Calculated properties

r²SCAN gives FeNi14P [P4/mmm] a nearest neighbours (Ni–P) of 2.43 Å, a nearest neighbours (Ni–Ni) of 2.45 Å and a nearest neighbours (Fe–Ni) of 2.46 Å.

r²SCAN gives Mg8Ga3 [P-1] a nearest neighbours (Mg–Ga) of 2.74 Å.